C2H10As2N2O4 (C2/c)
functional: r2SCAN+rVV10
main component Vzz of the EFG tensor at N: 3.40 ×10²¹ V/m²
asymmetry parameter of the electric field gradient at N: 0.30
absolute value of eQV_zz/h at the nitrogen nucleus: 1.68 MHz
frequency of the uppermost N NQR line: 1.39 MHz

SrCu2BS4 (I-42m, no. 121)
functional: r2SCAN meta-GGA
CIELAB lightness L*: 43
a*: 4
CIELAB b*: -10
CIELAB chroma: 11